First-principles data

Al3Ag8CoTi4 [P4/mmm, #123], at p = 8 GPa
functional: r2SCAN+rVV10
density of states within about 0.4 eV of the Fermi level: 0.518 states/eV per atom
spin polarisation near the Fermi level: 7.05 %
largest spin moment on one atom: 1.942 μB

Ti2Si2MoC5 [P3m1, #156], P3m1-type order, 12% pairs of dissimilar atoms
functional: HSE12
density of states within about 0.4 eV of the Fermi level: 0.168 states/eV per atom